First-principles data

## CdNp4O12 (C2/m)
r2SCAN+U results
mean Bader charge (Cd): 1.35 e
mean Bader charge (Np): 2.85 e
mean Bader charge (O): -1.06 e

## Cr2Ni6Ir (Fmmm)
DFT-r2SCAN results
mean Bader charge (Cr): 0.82 e
mean Bader charge (Ni): -0.14 e
mean Bader charge (Ir): -0.82 e

## C10H8N6O4Tl2 (P21/c)
r2SCAN+rVV10 results
mean Bader charge (Tl): 0.85 e
mean Bader charge (C): 0.76 e
mean Bader charge (O): -0.96 e
mean Bader charge (N): -1.01 e
mean Bader charge (H): 0.07 e

## NaTl3Se2 (C2/m)
r2SCAN+rVV10 results
mean Bader charge (Na): 0.83 e
mean Bader charge (Tl): 0.42 e
mean Bader charge (Se): -1.05 e

## Sc2MnFe3 (P63/mmc)
DFT-r2SCAN results
mean Bader charge (Sc): 1.43 e
mean Bader charge (Mn): -0.38 e
mean Bader charge (Fe): -0.83 e

## Au2Zn8In (C2/m)
DFT-r2SCAN results
mean Bader charge (Au): -0.91 e
mean Bader charge (Zn): 0.19 e
mean Bader charge (In): 0.28 e

## HgAuI3 (P-1)
r2SCAN+rVV10 results
mean Bader charge (Hg): 0.45 e
mean Bader charge (Au): 0.02 e
mean Bader charge (I): -0.15 e

## CuCrHfS4 (Imma)
DFT-r2SCAN results
mean Bader charge (Cu): 0.61 e
mean Bader charge (Cr): 1.40 e
mean Bader charge (Hf): 2.24 e
mean Bader charge (S): -1.06 e

## CaY4Pd5 (P4/mmm)
DFT-r2SCAN results
mean Bader charge (Ca): 1.34 e
mean Bader charge (Y): 1.65 e
mean Bader charge (Pd): -1.59 e

## La2Pd5Zn (I4mm)
DFT-r2SCAN results
mean Bader charge (La): 1.55 e
mean Bader charge (Pd): -0.66 e
mean Bader charge (Zn): 0.19 e

## InRuF6 (C2/m)
r2SCAN+rVV10 results
mean Bader charge (In): 2.21 e
mean Bader charge (Ru): 1.85 e
mean Bader charge (F): -0.68 e

## C10H10Na2O8S2 (P21/c)
r2SCAN+rVV10 results
mean Bader charge (Na): 0.90 e
mean Bader charge (H): 0.30 e
mean Bader charge (C): -0.05 e
mean Bader charge (O): -1.39 e
mean Bader charge (S): 3.40 e

## La6AgAl5 (Cmmm)
DFT-r2SCAN results
mean Bader charge (La): 1.14 e
mean Bader charge (Ag): -1.07 e
mean Bader charge (Al): -1.16 e

## Ba2AgZn (R3m)
r2SCAN+rVV10 results
mean Bader charge (Ba): 0.79 e
mean Bader charge (Ag): -1.00 e
mean Bader charge (Zn): -0.59 e

## Ag3PuCl8 (C2/m)
r2SCAN+rVV10 results
mean Bader charge (Ag): 0.71 e
mean Bader charge (Pu): 2.24 e
mean Bader charge (Cl): -0.55 e

## ThSiSe (I4/mmm)
DFT-r2SCAN results
mean Bader charge (Th): 1.94 e
mean Bader charge (Si): -0.75 e
mean Bader charge (Se): -1.18 e

## TaCoIr (C2/m)
DFT-r2SCAN results
mean Bader charge (Ta): 1.51 e
mean Bader charge (Co): -0.03 e
mean Bader charge (Ir): -1.48 e

## Tl2ScNpS4 (P2/m)
r2SCAN+rVV10 results
mean Bader charge (Tl): 0.60 e
mean Bader charge (Sc): 1.86 e
mean Bader charge (Np): 1.86 e
mean Bader charge (S): -1.23 e

## C10H8Br4CdN2 (P21/c)
r2SCAN+rVV10 results
mean Bader charge (N): -1.33 e
mean Bader charge (H): 0.10 e
mean Bader charge (Cd): 1.15 e
mean Bader charge (C): 0.20 e
mean Bader charge (Br): -0.34 e

## TiV2Ru3 (P4/mmm)
DFT-r2SCAN results
mean Bader charge (Ti): 1.44 e
mean Bader charge (V): 1.12 e
mean Bader charge (Ru): -1.22 e

## CrVAsO6 (P42nm)
r2SCAN+U results
mean Bader charge (Cr): 1.94 e
mean Bader charge (V): 2.25 e
mean Bader charge (As): 2.90 e
mean Bader charge (O): -1.18 e

## Sr3RhCu3 (C2/m)
DFT-r2SCAN results
mean Bader charge (Sr): 1.25 e
mean Bader charge (Rh): -1.22 e
mean Bader charge (Cu): -0.85 e

## ZrSi (Pnma)
DFT-r2SCAN results
mean Bader charge (Zr): 1.33 e
mean Bader charge (Si): -1.33 e

## Hf2Ta2Ru (I4/mmm)
DFT-r2SCAN results
mean Bader charge (Hf): 1.22 e
mean Bader charge (Ta): -0.37 e
mean Bader charge (Ru): -1.70 e